Calculated properties

Nb7Ir (I4/mmm), on the lattice of V7Ir by r2SCAN => lowest zone-center optical phonon frequency (negative if imaginary) 173.4 cm-1
Y5AlN6 (Cmmm), on the lattice of Sc5AlN6 by r2SCAN => avg. NN distance r_NN 2.138 angstrom, ⟨d⟩ from the Y site to its 6 NNs 2.239 angstrom